Simulation summary

When CoS5U2 (No. 15) (+4.5% biaxial strain in the (001) plane, other dimensions held) is calculated with PBEsol, the density of electronic states g(E) within roughly 0.4 eV on either side of the Fermi level is 1.475 states/eV per atom, the spin polarisation in the vicinity of the Fermi level is 75.94 %, the largest single-site spin moment (m_max) is 1.655 Bohr magnetons, the strain energy Es is 32.27 meV per atom and the average of the two in-plane principal stresses (tension taken as positive) is 6.027 GPa. We ran r2SCAN on CuTa9 (No. 65) (on the lattice of V9Cu) and found that its density of electronic states g(E) within roughly 0.2 eV on either side of the Fermi level is 0.787 states/eV per atom. When BaCa2O9Sc4 (No. 166) is calculated with HSE06, the calculated band-gap energy is 3.8 eV. When Ge2S2TeZn (No. 164) is calculated with MACE-MPA-0 (machine-learned potential), the cell volume per atom is 21 Å³ per atom. When Sn2PtS6 (C2/m) (-1% biaxial strain in the (001) plane) is calculated with optPBE-vdW, the cell volume per atom is 23 Å³ per atom. We ran PBEsol on CoFeSn2Zr2 (No. 90) and found that its ΔHf is -0.4 eV/atom. When rocksalt CNb (+3.38% shear strain between [110] and [001]) is calculated with MS2, the strain energy Es is 6.823 meV per atom and the τ_shear is 5.907 GPa. We ran PBEsol on CrGaPt2 (No. 123) and found that its density of electronic states g(E) within roughly 0.4 eV on either side of the Fermi level is 0.427 states/eV per atom, its G_Hill is 89.91 GPa, its Hill-averaged Young's modulus is 235.2 GPa, its largest single-site spin moment (m_max) is 3.259 Bohr magnetons, its νH is 0.308 and its vL (polycrystal) is 4.688 km s⁻¹. We ran r2SCAN on CHfN3V3 (No. 123) (on the lattice of Ti3HfCN3) and found that its calculated band-gap energy is 0.0 eV. When FeGaMnV (No. 215) is calculated with SevenNet-0 (machine-learned potential), the G_Hill is 41.94 GPa, the Hill-averaged Young's modulus is 116.9 GPa, the highest zone-center phonon frequency of the computed cell is 256.2 cm-1, the configurational energy (F-43m ordering taken as zero) is -25.11 meV per atom, the νH is 0.394 and the vL (polycrystal) is 5.447 km s⁻¹. We ran MN12-SX on double perovskite CoNbO6Sr2 (No. 225) and found that its calculated band-gap energy is 4.2 eV. We ran HSE06 on AgCu6Ni (No. 10) (at 2.5 GPa) and found that its density of electronic states g(E) within roughly 0.2 eV on either side of the Fermi level is 0.236 states/eV per atom. When Ni3S4 (No. 227) (at 4 GPa) is calculated with LAK, the density of electronic states g(E) within roughly 0.4 eV on either side of the Fermi level is 0.556 states/eV per atom. We ran PBEsol on Hf3OP (No. 63) and found that its ΔHf is -1.7 eV/atom. When GeO4Sn (No. 65) is calculated with PBEsol, the hole effective mass (harmonic mean over directions) is 1.340 m_0. We ran optB88-vdW on SbOBr (P4/nmm) and found that its average electron effective mass is 0.34 m_0. When B3Hf2Nb2 (No. 12) (-1% biaxial strain in the (001) plane) is calculated with r2SCAN, the a is 10.81 angstrom, the cell length b is 3.364 angstrom, the c is 5.705 angstrom, the mass per unit volume is 9.405 g/cc, the mean nearest-neighbour distance is 2.272 angstrom and the minimum distance from B to its nearest neighbors is 2.233 angstrom. We ran LDA on Hf6SiW (No. 200) and found that its density of electronic states g(E) within roughly 0.2 eV on either side of the Fermi level is 1.381 states/eV per atom. When C3Mn2V2 (No. 12) is calculated with PBEsol, the cell volume per atom is 10 Å³ per atom. We ran LDA on C2H8FN4O4P (Cc) (at 4.5 GPa) and found that its calculated band-gap energy is 4.9 eV. When NiRu3 (No. 25) (-1.5% biaxial strain in the (001) plane) is calculated with rev-vdW-DF2, the density of electronic states g(E) within roughly 0.2 eV on either side of the Fermi level is 1.045 states/eV per atom, the average Fermi velocity is 3.389 10⁵ m/s, the strain energy Es is 11.16 meV per atom and the average of the two in-plane principal stresses (tension taken as positive) is -8.887 GPa. We ran MS-PBEl on Br2Cl4CsPtRb (No. 119) and found that its average electron effective mass is 0.68 m_0. When CoMo2 (No. 140) is calculated with r2SCAN, the cell volume per atom is 14 Å³ per atom. We ran GLLB-SC on Cl2HY (No. 194) (-0.5% uniaxial strain along [1-100]) and found that its average electron effective mass is 1.69 m_0. When MgSeSnTe (No. 186) is calculated with LC-ωPBE, the calculated band-gap energy is 5.0 eV. When Sn3Ta2Te10 (No. 164) is calculated with LDA (remark: doubtful: it includes the strain energy of another functional's geometry), the ΔHf is -0.1 eV/atom. When SSnTe (No. 166) is calculated with LAK (remark: doubtful: it includes the strain energy of another functional's geometry), the energy difference ΔE with respect to the P2/m phase is 68.30 meV per atom. When BHfZr (No. 12) is calculated with optB88-vdW, the calculated band-gap energy is 0.0 eV. We ran LDA on Cd2Pb2SSe3 (No. 8) (remark: doubtful) and found that its average electron effective mass is 0.19 m_0. When Ni3O8Sr2 (No. 12) is calculated with HSE06, the ΔHf is -1.4 eV/atom. We ran SCAN+rVV10 on NbVIr10 (C2/m) and found that its cell volume per atom is 14 Å³ per atom. When Co2Pt3Ni3 (Pm) is calculated with r2SCAN, the average nearest-neighbor distance at the 12-coordinate Pt site is 2.632 angstrom.